CdZnSSe (Pmm2) (-0.8% biaxial strain in the (001) plane) was studied in DFT (PBE), where its harmonic average of the effective mass of holes over crystal directions equals 0.238 m0, its strain-induced change in total energy equals 0.737 meV atom⁻¹ and its average in-plane stress (tensile positive) equals -0.488 GPa.
Within r2SCAN meta-GGA, GeN$_3$O$_2$Y$_3$ (No. 42) (in the La$_3$GeN$_3$O$_2$ lattice) is found to have an average nearest-neighbour interatomic distance of 2.063 Å and a mean first-shell distance at the Y site of 2.698 Å.
Within DFT (PBEsol), gamma-CuTi (-0.75% uniaxial strain parallel to [110]) is found to have a computed electronic band gap of 0.00 eV.
Within r²SCAN+D3(BJ), ordered MoS$_{1.5}$Te$_{0.5}$ (No. 156) (under biaxial strain of -3% in the (0001) plane) is found to have a lattice constant a of 3.157 Å, a c lattice constant of 12.91 Å, a crystal density of 6.194 g/cm³, an average nearest-neighbour interatomic distance of 2.440 Å, a distance from molybdenum to the closest atom in its first coordination shell of 2.379 Å and a longest Mo bond length in the first coordination shell of 2.690 Å.
B$_4$NbZr (No. 191) was studied in DFT-LDA, where its E$_f$ equals -0.96 eV per atom.
ordered Sn$_{0.75}$Si$_{0.25}$Se$_2$ (No. 164) was studied in HSE06 hybrid DFT, where its computed electronic band gap equals 0.86 eV.
Within DFT (PBE), Bi2FeAlO6 (R3) is found to have an E$_f$ of -1.59 eV per atom.
Within HSE06 hybrid DFT, CuInW2O8 (P2) is found to have a computed electronic band gap of 1.47 eV.
A sheet of AsSbSeTe2 was studied in HSE06 hybrid DFT (remark: doubtful), where its EA equals 4.24 eV.
Within r²SCAN+D3(BJ), niobium(V) fluoride (NbF$_5$) (No. 87) (remark: doubtful) is found to have an electron band mass of 2.83 m0.
calcite calcium carbonate (No. 167) (under biaxial strain of +1.6% in the (0001) plane) was studied in DFT (PBEsol), where its electron band mass equals 1.69 m0.
Within DFT (PBE), a two-dimensional structure of MoS$_{10}$Ta$_4$ (in-plane strain: +0.8%, biaxial) is found to have a computed electronic band gap of 0.00 eV.
ordered In$_{0.2}$Ga$_{0.6}$Al$_{0.2}$P (No. 160) (under biaxial strain of +0.75% in the (0001) plane) was studied in r2SCAN meta-GGA, where its strain perpendicular to the (0001) plane equals -0.345 %.
Within r²SCAN+rVV10, ordered Mg$_{0.5}$Cd$_{0.5}$SnSe$_2$ (No. 10) is found to have a computed electronic band gap of 0.00 eV.
face-centered cubic columbium was studied in DFT (PBE) (remark: doubtful: the cell is unstable against strain in DFT), where its elastic stiffness coefficient c$_{11}$ equals -16.90 GPa, its elastic stiffness coefficient c$_{12}$ equals 256.2 GPa and its elastic stiffness coefficient c$_{44}$ equals -53.76 GPa.
Within MACE-MPA-0 (machine-learned potential), Mg2Zn3O5 (R3m) (at 1.5 GPa) is found to have a cell volume per atom of 12.2 Å3/atom.